Simulation summary

formula; symmetry; case; functional; remark; result
RhSnS; P21/c; at 300 K; r2SCAN; -; "κ_ph ∥ a 15 W/m·K; κ_ph ∥ b 14 W/m·K; κ_ph ∥ c 14 W/m·K"
kagome Fe3Sn2; -; temperature: 600 K; r2SCAN; "metallic, and in good metals electrons carry most of the heat; by PBEsol, their part is 14 W/(m K) at 300 K; the lattice part leaves out scattering by electrons, so may be too high"; "lattice thermal conductivity 0.98 W/m·K; k_L (no isotope scattering) 0.98 W/m·K; lattice thermal conductivity at a crystallite size of 100 nm 0.92 W/m·K; lattice thermal diffusivity 0.39 mm²/s; isochoric heat capacity per unit volume 2.49 MJ/(m³ K); heat-capacity-weighted anharmonic linewidth (% of frequency) 6.7"
ZrPN3; C2/c; at 300 K; r2SCAN; -; "lattice thermal conductivity 8.6 W/m·K; k_L (no isotope scattering) 8.7 W/m·K; lattice thermal conductivity at a crystallite size of 100 nm 5.2 W/m·K; lattice thermal diffusivity 3.6 mm²/s; isochoric heat capacity per unit volume 2.36 MJ/(m³ K); heat-capacity-weighted anharmonic linewidth (% of frequency) 1.4"
Cs2ThF6; Immm; at 300 K; r2SCAN; -; "lattice thermal conductivity 1.5 W/m·K; k_L (no isotope scattering) 1.5 W/m·K; lattice thermal conductivity at a crystallite size of 100 nm 1.3 W/m·K; lattice thermal diffusivity 0.88 mm²/s; isochoric heat capacity per unit volume 1.74 MJ/(m³ K); heat-capacity-weighted anharmonic linewidth (% of frequency) 6.7"